DFT results

formula, system, functional, remark, "core-level Ga 2p3/2 binding energy (from the vacuum level of the adsorbate-free surface, calibrated to one measured line) [eV]"
"hydroxylated β-Ga2O3(010), with 5.8 terminal OH and 5.8 bridging OH per nm²", "surface Ga atom (bonded to 4 O, and to 2 O of the adsorbate; 1.9 Å below the adsorbate-free surface's top heavy atom) beside the adsorbed product of the step OH* + AcOH → OAc* + H2O, coverage 0.73 per nm²", PBEsol ΔSCF on r²SCAN+rVV10 geometries, "its lab check passed, but had no case like this; its calibration, in a metal, may not carry over; the product may have lower forms", 1122.29
clean GaN(10-10) slab, "surface Ga atom (bonded to 3 N, and to O of the adsorbate; 0.1 Å below the adsorbate-free surface's top heavy atom) beside intact adsorbed H2O2, coverage 1.01 per nm²", r²SCAN ΔSCF on r²SCAN+rVV10 geometries, "its lab check passed, but had no case like this; its calibration, in a metal, may not carry over; at best metastable, as a reacted form is lower", 1122.03